Calculated properties

Ga4 Mg2 Zn3 (Fmmm, No. 69) by r²SCAN => a-axis length 5.137 Å, lattice parameter b 8.654 Å, lattice parameter c 13.86 Å, volumetric mass density 5.645 g cm⁻³, average nearest-neighbour interatomic distance 2.665 Å, minimum interatomic distance 2.516 Å
ferroelectric LiTaO₃ (R3c, No. 161), substitutional Sb impurity at the Li site, 1 in 14 by r²SCAN => a-axis length 5.212 Å, lattice parameter c 13.81 Å, mean distance between the dopant and its 6 nearest neighbours 2.243 Å, relative change in mean atomic volume 3.011 %
Cu1 Nb1 Pt1 Rh1 (I4̄m2, No. 119), substitutional Ni impurity at the Pt site, 1 in 8 by r²SCAN => a-axis length 3.921 Å, lattice parameter c 7.462 Å, mean distance between the dopant and its 12 nearest neighbours 2.688 Å, relative change in mean atomic volume -0.928 %
Ba3 N2 Ni1 O1 (P4/mmm, No. 123), substitutional P impurity at the O site, 1 in 4 by r²SCAN => a-axis length 4.110 Å, lattice parameter c 9.311 Å, mean distance between the dopant and its 6 nearest neighbours 3.022 Å, relative change in mean atomic volume 4.774 %